Relaxed structures from a DFT study of an ordered monolayer of the carboxylic acid C19H38O2 (R-COOH → RCOO* + H*, R = octadecyl, H* on a surface anion) on bare hexagonal La2O3(0001)

They can include metastable forms, forms that only their symmetry keeps from distorting, and reference structures, such as a clean host or a free molecule. Many lattices were held, and may come from another functional. Learned potentials proposed many of the starting structures, and made any amorphous part.

A slab (38 C, 76 H, 16 La and 28 O atoms), relaxed in rev-vdW-DF2 with the first 20 atoms held:
158
Lattice="3.9286 6.8046 0 -3.9286 6.8046 0 0 0 54" pbc="T T F"
O -0.001 4.536 1
O -1.966 7.938 1
O 1.963 7.938 1
O -0.001 11.341 1
La -0.001 2.267 1.603
La -1.965 5.67 1.603
La 1.963 5.67 1.603
La -0.001 9.072 1.603
O 1.962 3.402 3.106
O -0.002 6.805 3.106
O 3.926 6.805 3.106
O 1.962 10.207 3.106
La -0.005 4.533 4.585
La -1.969 7.936 4.585
La 1.96 7.936 4.585
La -0.005 11.338 4.585
O -0.004 2.265 5.241
O -1.969 5.668 5.241
O 1.96 5.668 5.241
O -0.004 9.07 5.241
O -0.011 4.504 6.962
O -0.01 11.31 6.962
O -1.967 7.982 7.248
O 1.961 7.983 7.251
La -1.974 5.619 7.711
La 1.955 5.619 7.71
La 0.002 2.347 7.764
La 0.001 9.153 7.765
O 1.982 3.788 9.25
O -1.952 3.789 9.254
O -0.099 6.292 9.39
O -0.098 13.097 9.391
O 0.087 2.074 10.28
O 0.086 8.875 10.286
La -0.065 4.356 10.725
La -1.881 7.76 10.688
La 2.051 7.761 10.683
La -0.064 11.16 10.725
O -2.075 5.581 11.78
O 1.851 5.586 11.78
O -1.521 2.84 12.569
O -1.525 9.656 12.568
H -1.89 5.735 12.727
H 2.041 5.729 12.728
O -0.59 7.662 12.987
O 3.373 7.662 12.972
C -0.825 2.051 13.316
C -0.842 8.863 13.322
H 0.58 4.407 14.012
H 0.57 11.22 14.011
H -1.1 4.575 14.548
H -1.108 11.388 14.556
C -0.327 2.555 14.659
C -0.335 9.368 14.661
C -0.146 4.067 14.774
C -0.153 10.879 14.777
H 0.609 2.021 14.888
H 0.603 8.833 14.883
H -1.06 2.208 15.416
H -1.061 9.019 15.423
H 1.272 6.349 15.588
H -2.658 6.355 15.589
H -0.408 6.509 16.095
H 3.52 6.514 16.098
C 0.339 4.479 16.164
C 0.339 11.289 16.165
C -3.392 5.99 16.335
C 0.537 5.985 16.333
H 1.287 3.956 16.395
H 1.288 10.766 16.391
H -0.387 4.122 16.922
H -0.384 10.931 16.925
H 1.915 8.249 17.229
H -2.011 8.252 17.232
H 0.232 1.585 17.738
C -2.932 6.363 17.745
C 0.996 6.359 17.743
H 0.23 8.386 17.738
H -1.983 5.841 17.973
H 1.945 5.837 17.973
C -2.749 7.864 17.962
C 1.178 7.861 17.96
H 0.26 5.975 18.478
H 0.262 12.783 18.481
H -1.358 3.296 18.85
H -1.357 10.103 18.853
H 0.888 3.452 19.36
C -2.291 8.224 19.375
C 1.638 8.221 19.373
H 0.887 10.252 19.356
H -1.347 7.693 19.603
H 2.582 7.69 19.6
C -2.096 9.725 19.587
C 1.832 9.722 19.584
H -3.031 7.844 20.108
H 0.898 7.841 20.106
H -0.693 5.156 20.465
H -0.691 11.961 20.469
C -1.636 3.281 20.995
H -2.377 5.317 20.971
H 1.555 5.318 20.975
C -1.635 10.087 20.998
H -0.694 2.747 21.224
C -1.434 4.783 21.2
C 2.496 4.784 21.204
H -0.693 9.553 21.227
H 1.552 2.91 21.733
H 1.552 9.713 21.73
H -0.024 0.215 22.088
H -0.026 7.02 22.084
C -0.973 5.146 22.61
C 2.957 5.147 22.615
H -1.709 7.183 22.592
H 2.222 7.185 22.593
H -0.031 4.611 22.839
C -0.768 6.647 22.818
C 3.162 6.648 22.822
H -0.031 11.416 22.845
H -1.714 4.774 23.345
H 2.215 4.776 23.349
H 0.652 2.071 23.716
H 0.652 8.873 23.716
H -1.031 2.242 24.221
C -0.305 7.002 24.231
C 3.624 7.006 24.234
H -1.03 9.043 24.223
C -0.093 1.7 24.448
C -0.092 8.5 24.448
H -3.296 6.465 24.463
H 0.633 6.461 24.457
H -1.048 6.63 24.963
H 2.879 6.635 24.965
H 1.34 3.914 25.345
H 1.342 10.712 25.354
C 0.371 2.051 25.861
H -0.34 4.098 25.851
C 0.373 8.847 25.862
H -0.338 10.893 25.862
C 0.593 3.548 26.077
H -2.622 8.31 26.086
H 1.309 8.3 26.083
C 0.595 10.342 26.085
H -0.373 1.681 26.594
H -0.37 8.474 26.594
H -1.871 5.751 26.989
H 2.056 5.765 26.967
C 1.062 3.896 27.49
H 0.387 5.973 27.535
C 1.066 10.682 27.5
H 0.387 12.757 27.558
C -2.617 5.371 27.707
C 1.31 5.391 27.688
H -1.942 10.136 27.712
H 1.991 10.117 27.716
H 0.311 3.544 28.222
H 0.316 10.323 28.229
H -2.244 5.587 28.721
H 1.684 5.613 28.7

A slab (16 La and 24 O atoms), relaxed in rev-vdW-DF2 with the first 20 atoms held:
40
Lattice="3.9286 6.8046 0 -3.9286 6.8046 0 0 0 54" pbc="T T F"
O -0.001 4.536 1
O -1.966 7.938 1
O 1.963 7.938 1
O -0.001 11.341 1
La -0.001 2.267 1.603
La -1.965 5.67 1.603
La 1.963 5.67 1.603
La -0.001 9.072 1.603
O 1.962 3.402 3.106
O -0.002 6.805 3.106
O 3.926 6.805 3.106
O 1.962 10.207 3.106
La -0.005 4.533 4.585
La -1.969 7.936 4.585
La 1.96 7.936 4.585
La -0.005 11.338 4.585
O -0.004 2.265 5.241
O -1.969 5.668 5.241
O 1.96 5.668 5.241
O -0.004 9.07 5.241
O -0.003 4.534 7.03
O -1.967 7.937 7.03
O 1.96 7.935 7.033
O -0.005 11.338 7.032
La -0.005 2.265 7.693
La -1.969 5.667 7.693
La 1.958 5.666 7.692
La -0.006 9.069 7.692
O -1.961 3.403 9.182
O 1.957 3.396 9.18
O -3.925 6.805 9.183
O -0.009 6.798 9.181
La -0.006 4.533 10.694
La -1.97 7.935 10.694
La 1.962 7.937 10.696
La -0.002 11.34 10.697
O -0.005 2.265 11.313
O -1.97 5.667 11.315
O 1.961 5.668 11.307
O -0.003 9.071 11.307

A slab (38 C, 76 H, 20 La and 34 O atoms), relaxed in rev-vdW-DF2 with the first 25 atoms held:
168
Lattice="-9.8216 3.4023 0 0 -6.8046 0 0 0 54" pbc="T T F"
O -1.966 -5.671 1
O -7.859 -2.269 1
O -3.93 -2.269 1
O -0.001 -2.269 1
O -5.894 1.134 1
La -3.93 -4.537 1.603
La -0.001 -4.537 1.603
La -5.894 -1.135 1.603
La -1.965 -1.135 1.603
La -7.858 2.267 1.603
O -5.895 -3.402 3.106
O -1.966 -3.402 3.106
O -7.859 0 3.106
O -3.931 0 3.106
O -0.002 0 3.106
La -1.969 -5.674 4.585
La -7.862 -2.271 4.585
La -3.933 -2.271 4.585
La -0.005 -2.271 4.585
La -5.898 1.131 4.585
O -3.933 -4.539 5.241
O -0.004 -4.539 5.241
O -5.897 -1.137 5.241
O -1.968 -1.137 5.241
O -7.861 2.265 5.241
O -3.956 -2.303 7.02
O -7.91 -2.228 7.03
O -9.793 1.099 7
O -5.848 1.128 7.073
O -1.969 -5.617 7.264
La -5.904 -1.17 7.705
La -1.953 -1.177 7.721
La -9.806 -1.085 7.721
La -7.838 2.284 7.726
La -3.974 -4.503 7.753
O -6.242 -3.215 9.201
O -1.937 -2.878 9.346
O -3.871 -0.415 9.38
O -7.591 0.19 9.371
O -9.688 2.908 9.371
O -0.065 -4.663 10.188
O -3.976 -4.625 10.232
La -1.985 -5.756 10.723
La -3.888 -2.345 10.741
La -9.767 1.015 10.707
La -7.852 -2.303 10.794
La -5.807 0.862 10.803
O -5.882 -1.298 11.499
O -1.873 -1.194 11.789
O -7.624 2.225 11.851
O -2.635 -3.984 12.641
O -8.837 -0.434 12.745
O -9.74 -2.492 12.815
H -1.903 -1.034 12.753
O -3.78 0.896 12.764
H -7.885 2.105 12.785
C -3.55 -4.716 13.165
C -9.528 -1.341 13.335
H -4.982 -2.252 13.379
H -0.999 -2.509 14.119
H -5.404 -4.642 14.209
C -4.415 -4.156 14.279
C -4.559 -2.637 14.327
H -3.568 -2.165 14.454
H -6.125 -0.332 14.561
C -0.283 -4.443 14.712
H -1.23 -4.999 14.807
C -0.481 -2.952 14.988
H -9.319 0.951 15.052
H -3.981 -4.527 15.23
H -6.483 -2.686 15.309
C -5.498 -2.197 15.449
H -9.417 -1.49 15.456
C -5.697 -0.685 15.52
H -1.967 -0.728 15.518
H -4.711 -0.19 15.614
H -7.203 1.648 15.873
H -2.279 -3.165 16.176
C -1.3 -2.653 16.244
H -5.116 -2.567 16.423
C -1.525 -1.153 16.443
H -7.588 -0.746 16.571
H -0.546 -0.648 16.561
C -6.596 -0.266 16.682
C -6.779 1.244 16.815
H -3.032 -5.683 16.859
H -5.789 1.725 16.931
H -0.802 -3.079 17.138
H -8.258 -3.235 17.187
H -3.411 -1.292 17.498
C -2.426 -0.804 17.628
H -6.179 -0.664 17.629
C -2.624 0.703 17.801
H -1.639 -5.615 17.942
H -8.668 1.17 17.868
C -7.675 1.645 17.984
C -7.848 -3.649 18.13
H -4.129 -3.792 18.173
H -6.856 -3.175 18.258
H -9.341 -1.33 18.494
H -2 -1.229 18.558
H -4.537 0.604 18.812
H -7.256 1.232 18.924
C -3.548 1.081 18.958
C -3.73 -4.214 19.118
H -9.746 3.074 19.165
H -2.74 -3.738 19.262
C -8.755 -3.253 19.293
C -8.933 -1.744 19.438
H -5.237 -1.896 19.478
H -7.943 -1.266 19.569
H -0.606 -2.825 19.808
H -3.149 0.658 19.902
H -5.644 -4.301 20.128
H -8.344 -3.667 20.235
C -4.655 -3.824 20.271
C -4.835 -2.314 20.423
H -1.015 -5.228 20.466
C -0.024 -4.753 20.599
H -3.846 -1.837 20.564
C -0.201 -3.243 20.751
H -6.356 0.004 20.794
H -9.031 0.635 20.886
H -1.693 -0.921 21.133
H -4.256 -4.242 21.217
H -6.745 -2.403 21.44
H -9.439 -1.769 21.541
C -5.757 -1.924 21.579
C -5.941 -0.414 21.733
H -2.106 -3.33 21.773
C -1.115 -2.855 21.912
H -4.951 0.066 21.861
C -1.292 -1.347 22.075
H -7.463 1.9 22.141
H -0.302 -0.873 22.219
H -5.355 -2.339 22.524
H -2.807 0.969 22.473
H -7.837 -0.509 22.773
H -0.71 -3.28 22.852
C -6.847 -0.031 22.903
H -3.203 -1.441 23.087
C -7.028 1.477 23.069
C -2.212 -0.968 23.235
H -6.037 1.957 23.181
C -2.393 0.539 23.407
H -1.403 -5.788 23.542
H -8.513 -3.015 23.496
H -3.892 -3.933 23.823
H -6.431 -0.455 23.838
H -8.902 1.372 24.147
H -1.812 -1.399 24.174
C -7.912 1.854 24.259
C -8.101 -3.444 24.432
H -4.288 0.429 24.439
H -7.114 -2.962 24.574
C -3.302 0.911 24.579
C -3.482 -4.384 24.742
H -9.636 -1.126 24.844
H -2.519 -3.889 24.948
H -7.474 1.433 25.185
H -0.18 -0.164 25.452
H -2.885 0.484 25.511
H -4.169 -4.142 25.569
C -9.02 -3.079 25.599
C -9.213 -1.572 25.761
H -8.253 -1.067 25.956
H -8.606 -3.503 26.532
H -0.072 -4.736 26.593

A slab (38 C, 76 H, 20 La and 34 O atoms), relaxed in rev-vdW-DF2 with the first 25 atoms held:
168
Lattice="-9.8216 3.4023 0 0 -6.8046 0 0 0 54" pbc="T T F"
O -1.966 -5.671 1
O -7.859 -2.269 1
O -3.93 -2.269 1
O -0.001 -2.269 1
O -5.894 1.134 1
La -3.93 -4.537 1.603
La -0.001 -4.537 1.603
La -5.894 -1.135 1.603
La -1.965 -1.135 1.603
La -7.858 2.267 1.603
O -5.895 -3.402 3.106
O -1.966 -3.402 3.106
O -7.859 0 3.106
O -3.931 0 3.106
O -0.002 0 3.106
La -1.969 -5.674 4.585
La -7.862 -2.271 4.585
La -3.933 -2.271 4.585
La -0.005 -2.271 4.585
La -5.898 1.131 4.585
O -3.933 -4.539 5.241
O -0.004 -4.539 5.241
O -5.897 -1.137 5.241
O -1.968 -1.137 5.241
O -7.861 2.265 5.241
O -1.991 -5.705 7.015
O -7.84 -2.299 6.997
O -3.863 -2.249 7.045
O -5.975 1.129 7.126
O -0.004 -2.221 7.174
La 0 -4.559 7.692
La -3.954 -4.528 7.693
La -5.881 -1.185 7.701
La -1.949 -1.092 7.762
La -7.892 2.324 7.767
O -9.812 -2.886 9.191
O -5.525 -3.332 9.306
O -4.203 -0.004 9.35
O -2.254 -3.86 9.379
O -7.672 -0.479 9.408
O -1.744 -1.275 10.274
O -7.931 2.15 10.273
La -5.97 0.989 10.602
La -1.95 -5.753 10.692
La -3.811 -2.324 10.725
La -8.022 -2.357 10.787
La -9.774 0.953 11.136
O -0.093 -4.68 11.605
O -5.885 -1.333 11.726
O -4.133 -4.563 11.796
H -5.977 -1.013 12.646
O -3.171 -0.397 12.646
H -3.924 -4.827 12.713
O -7.516 0.71 12.754
O -1.989 -2.285 12.913
O -8.628 2.637 13.042
C -2.323 -1.107 13.296
C -7.707 1.82 13.378
H -1.173 -5.402 13.676
H -6.021 -2.802 13.819
H -5.857 1.538 14.405
C -1.681 -0.529 14.54
C -6.782 2.124 14.545
C -1.619 -5.806 14.605
H -0.668 -0.95 14.607
H -2.638 -5.38 14.686
C -6.467 -3.201 14.748
H -7.407 -2.64 14.906
H -0.3 -3.395 14.953
H -4.827 -1.006 15.248
H -2.238 -0.932 15.408
H -7.263 1.708 15.452
H -4.539 -3.462 15.705
H -9.566 -2.357 15.657
C -0.76 -5.337 15.781
C -0.652 -3.819 15.912
C -5.504 -2.955 15.91
H -1.66 -3.388 16.076
C -5.254 -1.469 16.162
H -6.226 -0.963 16.331
H -9.187 2.018 16.334
H -1.151 -5.762 16.727
H -3.765 0.792 16.691
H -5.904 -3.423 16.831
H -8.522 -0.386 16.836
C -9.539 0.003 17.048
H -3.349 -1.668 17.179
C -9.458 1.511 17.279
C -4.335 -1.19 17.35
H -0.641 -1.502 17.542
H -8.074 -2.9 17.629
C -4.143 0.303 17.611
H -5.132 0.766 17.81
H -0.033 -3.894 17.988
H -2.699 -4.199 18.081
H -7.458 1.504 18.104
H -4.747 -1.674 18.257
C -8.458 1.905 18.366
C -8.353 -3.39 18.582
H -2.206 0.168 18.57
H -9.352 -2.986 18.842
C -3.199 0.617 18.771
H -6.95 -1.003 18.932
C -3.04 -4.688 19.015
H -4.033 -4.247 19.238
H -8.735 1.414 19.319
H -6.352 -3.409 19.407
H -1.621 -2.349 19.443
C -7.35 -3.002 19.667
H -3.568 0.127 19.693
H -1.074 -4.771 19.917
C -7.238 -1.493 19.884
C -2.071 -4.345 20.146
H -8.236 -1.084 20.139
H -5.828 0.89 20.258
C -1.938 -2.841 20.383
H -7.632 -3.49 20.621
H -2.935 -2.419 20.62
H -5.242 -1.523 20.721
H -0.519 -0.484 20.783
C -6.24 -1.112 20.977
H -2.401 -4.839 21.08
C -6.123 0.394 21.204
H -9.782 0.502 21.261
C -0.958 -2.479 21.498
H -7.12 0.805 21.458
H -4.703 -4.036 21.612
C -0.831 -0.974 21.727
H -6.53 -1.605 21.926
H -1.828 -0.554 21.966
H -9.222 -2.014 22.13
H -4.132 0.351 22.05
C -5.129 0.761 22.306
H -1.273 -2.97 22.439
C -5.01 -4.54 22.549
H -8.672 2.374 22.596
H -6.009 -4.129 22.795
C -9.669 2.793 22.838
H -3.617 -2.167 22.987
C -9.54 -2.506 23.071
H -5.426 0.259 23.247
H -0.714 -5.487 23.31
H -3.027 -4.587 23.416
H -8.097 -0.162 23.465
C -4.028 -4.183 23.666
H -0.158 -1.1 23.78
C -3.916 -2.68 23.921
H -7.567 -2.586 23.956
H -4.916 -2.279 24.178
C -8.559 -2.149 24.188
C -8.406 -0.646 24.412
H -2.529 -0.283 24.364
H -4.335 -4.692 24.6
H -9.392 -0.21 24.665
H -1.931 -2.725 24.773
H -6.945 1.719 24.804
C -2.928 -2.323 25.033
H -8.886 -2.63 25.13
C -2.828 -0.818 25.281
H -6.417 -0.729 25.251
C -7.401 -0.295 25.51
H -3.799 -0.403 25.6
C -7.258 1.21 25.731
H -3.229 -2.836 25.965
H -8.217 1.658 26.041
H -2.09 -0.581 26.064
H -7.708 -0.784 26.454
H -6.513 1.441 26.509

A slab (38 C, 76 H, 20 La and 34 O atoms), relaxed in rev-vdW-DF2 with the first 25 atoms held:
168
Lattice="-9.8216 3.4023 0 0 -6.8046 0 0 0 54" pbc="T T F"
O -1.966 -5.671 1
O -7.859 -2.269 1
O -3.93 -2.269 1
O -0.001 -2.269 1
O -5.894 1.134 1
La -3.93 -4.537 1.603
La -0.001 -4.537 1.603
La -5.894 -1.135 1.603
La -1.965 -1.135 1.603
La -7.858 2.267 1.603
O -5.895 -3.402 3.106
O -1.966 -3.402 3.106
O -7.859 0 3.106
O -3.931 0 3.106
O -0.002 0 3.106
La -1.969 -5.674 4.585
La -7.862 -2.271 4.585
La -3.933 -2.271 4.585
La -0.005 -2.271 4.585
La -5.898 1.131 4.585
O -3.933 -4.539 5.241
O -0.004 -4.539 5.241
O -5.897 -1.137 5.241
O -1.968 -1.137 5.241
O -7.861 2.265 5.241
O -1.965 -5.691 6.995
O -7.794 -2.217 7.044
O -5.946 1.078 7
O -0.066 -2.256 7.071
O -3.901 -2.259 7.276
La -3.96 -4.621 7.696
La -0.025 -4.551 7.715
La -5.858 -1.108 7.728
La -7.906 2.296 7.695
La -1.929 -1.057 7.795
O -9.495 -3.168 9.146
O -3.921 0.354 9.18
O -6.155 -3.911 9.327
O -1.973 -3.889 9.483
O -8.319 0.024 9.484
O -5.81 -1.304 10.261
O -1.841 -1.24 10.306
La -7.866 -2.289 10.61
La -3.86 -2.504 10.676
La -5.939 1.01 10.745
La -2.257 -5.796 10.85
La -0.1 -2.535 10.965
O -4.155 -4.62 11.547
O -0.135 -4.941 11.831
O -7.982 2.353 11.751
O -7.202 -0.503 12.564
O -2.129 -2.663 12.721
H -9.809 -1.207 12.744
O -3.456 -0.855 12.693
H -8.116 2.311 12.718
C -2.552 -1.578 13.254
C -7.737 0.102 13.567
O -8.953 0.475 13.583
H -1.457 -5.952 13.846
H -6.138 -4.462 13.884
H -0.93 -1.583 14.618
C -1.936 -1.135 14.562
H -5.875 -0.058 14.628
C -6.838 0.463 14.74
C -1.879 0.381 14.755
C -6.611 1.986 14.82
H -2.896 0.797 14.862
H -7.594 2.491 14.908
H -0.601 -4.035 15.216
H -5.169 -2.475 15.181
H -2.521 -1.605 15.377
H -7.32 0.122 15.673
H -9.802 -3.041 15.778
C -0.999 -6.036 15.942
H -4.725 -4.864 15.874
C -5.725 -4.406 15.995
C -5.575 -2.889 16.126
C -0.902 -4.528 16.159
H -6.578 -2.433 16.251
H -1.905 -4.125 16.405
H -9.283 1.226 16.502
H -4.216 -0.491 16.562
H -1.37 0.276 16.862
H -6.14 1.988 16.935
H -8.742 -1.177 17.02
H -3.668 -2.899 17.147
C -4.681 -2.477 17.297
C -9.736 -0.746 17.261
C -4.572 -0.966 17.498
C -9.594 0.761 17.457
H -0.765 -2.207 17.692
H -5.58 -0.545 17.682
H -8.144 -3.686 17.812
H -3.218 -5.387 17.919
H -0.217 -4.62 18.217
H -5.06 -2.941 18.228
H -7.612 0.707 18.326
H -2.631 -0.991 18.454
C -3.641 -0.576 18.647
C -8.607 1.139 18.559
C -8.47 2.646 18.76
C -3.532 0.933 18.863
H -9.467 3.078 18.98
H -7.055 -1.792 19.148
H -4.535 1.345 19.092
H -2.133 -3.498 19.229
H -8.918 0.668 19.512
H -3.987 -1.059 19.582
H -1.558 -5.903 19.746
H -6.499 -4.202 19.653
C -7.5 -3.781 19.877
C -2.558 -5.485 19.976
C -7.38 -2.274 20.091
C -2.438 -3.975 20.18
H -8.383 -1.855 20.31
H -3.437 -3.557 20.417
H -1.02 -1.598 20.543
H -5.989 0.097 20.486
H -7.821 2.542 20.821
H -2.871 0.842 20.925
H -0.455 -4.005 21.044
H -5.415 -2.314 20.996
C -6.418 -1.895 21.215
C -1.454 -3.588 21.283
C -6.301 -0.388 21.431
C -1.333 -2.079 21.49
H -2.334 -1.66 21.721
H -7.302 0.027 21.663
H -4.88 -4.823 21.824
H -9.721 -3.109 21.89
H -1.758 -4.066 22.233
H -6.743 -2.379 22.157
H -4.326 -0.428 22.312
H -9.18 1.287 22.374
C -5.326 -0.01 22.544
C -0.359 -1.698 22.604
C -0.24 -0.191 22.825
C -5.206 1.496 22.765
H -1.244 0.23 23.032
H -6.208 1.916 22.986
H -3.791 -2.948 23.16
H -8.66 -1.234 23.244
H -0.674 -2.183 23.547
H -5.64 -0.497 23.488
H -3.244 -5.364 23.675
H -8.114 -3.653 23.764
C -4.243 -4.935 23.891
C -9.115 -3.223 23.966
C -4.111 -3.429 24.105
C -8.982 -1.718 24.187
H -5.107 -3.004 24.337
H -0.157 -4.695 24.418
H -2.69 -1.04 24.508
H -7.551 0.667 24.598
H -4.579 1.392 24.833
H -9.465 3.103 24.902
H -2.137 -3.478 24.981
H -7.01 -1.772 25.065
C -3.133 -3.056 25.219
C -8.005 -1.349 25.303
C -3.017 -1.547 25.431
C -7.885 0.159 25.518
H -3.989 -1.112 25.716
H -8.858 0.597 25.798
H -3.45 -3.542 26.16
H -8.323 -1.836 26.243
H -2.294 -1.3 26.224
H -7.166 0.402 26.317

A slab (20 La and 30 O atoms), relaxed in rev-vdW-DF2 with the first 25 atoms held:
50
Lattice="-9.8216 3.4023 0 0 -6.8046 0 0 0 54" pbc="T T F"
O -1.966 -5.671 1
O -7.859 -2.269 1
O -3.93 -2.269 1
O -0.001 -2.269 1
O -5.894 1.134 1
La -3.93 -4.537 1.603
La -0.001 -4.537 1.603
La -5.894 -1.135 1.603
La -1.965 -1.135 1.603
La -7.858 2.267 1.603
O -5.895 -3.402 3.106
O -1.966 -3.402 3.106
O -7.859 0 3.106
O -3.931 0 3.106
O -0.002 0 3.106
La -1.969 -5.674 4.585
La -7.862 -2.271 4.585
La -3.933 -2.271 4.585
La -0.005 -2.271 4.585
La -5.898 1.131 4.585
O -3.933 -4.539 5.241
O -0.004 -4.539 5.241
O -5.897 -1.137 5.241
O -1.968 -1.137 5.241
O -7.861 2.265 5.241
O -1.968 -5.672 7.031
O -7.863 -2.268 7.029
O -3.933 -2.272 7.03
O -0.005 -2.271 7.03
O -5.897 1.134 7.03
La -3.933 -4.538 7.692
La -0.006 -4.538 7.692
La -5.898 -1.135 7.69
La -1.969 -1.137 7.689
La -7.861 2.269 7.691
O -5.904 -3.397 9.178
O -1.969 -3.405 9.177
O -7.856 0.003 9.181
O -3.934 -0.004 9.179
O -0.004 -0.002 9.179
La -1.968 -5.67 10.69
La -7.858 -2.269 10.694
La -3.932 -2.266 10.691
La -0.003 -2.265 10.693
La -5.9 1.131 10.692
O -3.934 -4.535 11.299
O -0.003 -4.534 11.301
O -5.896 -1.133 11.313
O -1.969 -1.133 11.31
O -7.862 2.269 11.313
